DFT results

We ran r2SCAN meta-GGA on Sn₂GaInBa₃(101) (space group Imm2) (terminated by Ga over In) and found that its work function is 3.58 eV.
When the (001) surface of Ca3Al2O6 (space group I4/mmm) (ending in O over Ca, from the bulk band edges) is calculated with r2SCAN meta-GGA, the electron affinity is 1.20 eV.